First-principles data

| formula | symmetry | functional | remark | energy of formation [eV per atom] |
|---|---|---|---|---|
| Cl6CsV | F-43m | DFT-HSE06 | - | -1.36 |
| CrNb4 | I4/m | MACE-MPA-0 (machine-learned potential) | - | 0.05 |
| Cd3Mg2Se3TeS | Cm | DFT-r2SCAN | - | -1.00 |
| Ni5Zn | R32 | DFT-PBEsol | - | -0.06 |
| MoSSc2 | R-3m | SevenNet-l3i5 (machine-learned potential) | - | -0.52 |
| AlMo3Nb3V | R3 | DFT-HSE06 | doubtful: it includes the strain energy of another functional's geometry | -0.16 |
| BaO6SrTaY | I-4 | DFT-PBEsol | - | -3.26 |
| Cs2RbAgF6 | Fm-3m | DFT-PBEsol | - | -2.10 |
| La2BiO2 | I4/mmm | DFT-r2SCAN | - | -2.98 |
| WSi2C3 | Cmc21 | DFT-r2SCAN | - | 0.13 |
| B7N2P3As2 | R3m | PET-OMAD-S (machine-learned potential) | - | -0.14 |
| Pd4Ag2ZnCd | P4/mmm | r²SCAN+SOC | - | -0.31 |
| Pb4Se2Sn3Te5 | R3m | DFT-r2SCAN | doubtful: it includes the strain energy of another functional's geometry | -0.44 |
| Ag12BiPbSn2 | I4/mmm | MACE-MPA-0 (machine-learned potential) | - | 0.02 |
| AgBrCuI | P3m1 | DFT-r2SCAN | - | -0.42 |
| potassium tetrafluoroaurate(III) (KAuF4) | P4/mmm | r²SCAN+rVV10 | doubtful: it includes the strain energy of another functional's geometry | -1.73 |
| Bi6S2Se2Te5 | C2/m | TM | doubtful: it includes the strain energy of another functional's geometry | -0.32 |
| Ga2STe | R3m | PET-MAD-S 1.6+D3(BJ) (machine-learned potential) | - | -0.56 |
| Al7Cu6Pt | P2/m | r²SCAN+rVV10 | - | -0.31 |
| PbSe5Sn4 | I4/m | PET-OMat-S (machine-learned potential) | - | -0.46 |
| HgPt6Ti | P4/mmm | DFT-HSE06 | doubtful: it includes the strain energy of another functional's geometry | -0.60 |
| Rh8V | I4/mmm | PET-OMAD-S (machine-learned potential) | - | -0.18 |
| MoPt3NiSi7 | Pmm2 | PET-OMat-S (machine-learned potential) | - | -0.34 |
| Al3Rh4W | I4/mmm | PET-OMat-S (machine-learned potential) | - | -0.67 |